Computed values

Within HSE06, the (010) NaSr₃Sb₂H surface (No. 71) (12.2 Å film) is found to have a calculated smallest direct gap of 0.509 eV. A neutral missing Ti atom (site 1 of 2) in Ti₆C₅F (No. 12) (36-atom cell) was studied in r2SCAN+rVV10, where its density of states within about 0.4 eV of the Fermi level equals 0.251 states/eV per atom. A neutral Ir vacancy in IrCuIn4 (Fmmm) (24-atom cell) was studied in r²SCAN, where its density of states within about 0.4 eV of the Fermi level equals 0.458 states/eV per atom. the hafnium cobalt boride Hf₂Co₆B (No. 225) was studied in N12 (remark: doubtful: it includes the strain energy of another functional's geometry), where its formation energy equals -0.53 eV per atom. Fe at a substitutional site (site 1 of 2) in 4H-Ag (1 in 36) was studied in PBEsol, where its mean distance from the doped site to its 12 nearest neighbours equals 2.826 Å and its change in volume per atom equals -0.619 %. Within SOGGA, Pb substituting for Ag (site 6 of 7) in Pd5Ag7Sn3Sb (Pm) (1 in 14) (remark: doubtful: it includes the strain energy of another functional's geometry) is found to have a substitution energy of 0.81 eV. Within MACE-MPA-0 (machine-learned potential), In5P2As2Sb (Cm) (remark: without LO-TO splitting) is found to have a highest zone-center phonon frequency of 309 cm⁻¹. the potassium rubidium gold bromide KRb₅Au₂Br₄ (No. 12) was studied in HSE06, where its shear modulus (Hill average) equals 6.12 GPa, its Young's modulus (Hill average) equals 15.57 GPa, its energy of mixing from Rb3AuBr2 and K3AuBr2 in the Immm structure equals 1.786 meV/atom, its Poisson's ratio (Hill average) equals 0.273, its longitudinal speed of sound in a polycrystal equals 2.258 km/s and its transverse speed of sound in a polycrystal equals 1.262 km/s. the (101) intermetallic Sc₂Cu₂Bi surface (No. 127) (8.4 Å film) was studied in HSE06, where its work function equals 3.23 eV. Within r²SCAN, neutral antisite Ti on the Al sublattice in Ti₂IrRhNi₂Al₂ (No. 115) (32-atom cell, from the pure elements) is found to have a formation energy of 0.97 eV. intermetallic YPt₃Ni₂ (No. 191) was studied in N12, where its density of states within about 0.4 eV of the Fermi level equals 0.884 states/eV per atom. Within HSE06, the (101) face of manganese boride Mn₃B₂ (No. 127) (3.8 Å film) is found to have a net magnetic moment of 1.83 μB per atom. Within PBEsol, the (101̄0) intermetallic La₂Ir surface (No. 164) (10.9 Å film) is found to have a calculated band gap of 0.00 eV. Within HSE06, the (112̄0) face of potassium sodium mercury arsenide K₂Na₂HgAs₂ (No. 166) (8.0 Å film) is found to have a surface energy of 0.27 J/m². A sheet of Sb4S2SeTe3 (Cm) (3 layers) was studied in r2SCAN+D3(BJ) (remark: doubtful), where its work function equals 6.02 eV. the platinum tin antimonide Pt₂SnSb₃ (No. 6) was studied in optB88-vdW, where its density of states within about 0.4 eV of the Fermi level equals 0.274 states/eV per atom.